Simulation summary

TaNb2VO10 (P-4) | PBEsol (remark: doubtful) | harmonic mean of the directional hole effective masses: 1.785 m_e
Sr<sub>2</sub>RuNbO<sub>6</sub> (C2/m), +2% uniaxial strain along [010] | SevenNet-0 (machine-learned potential) | atomic volume: 13.1 Å3/atom
MnGeO<sub>3</sub> (R3c), at 2.5 GPa | mBJ (remark: not the ground state) | magnetic moment per atom: 1.00 μ_B/atom
Ga2AlP3 (P3m1), -1% biaxial strain in the (0001) plane | r²SCAN | strain energy: 2.810 meV atom⁻¹ | ⟨σ<sub>∥</sub>⟩ (tension positive): -2.134 GPa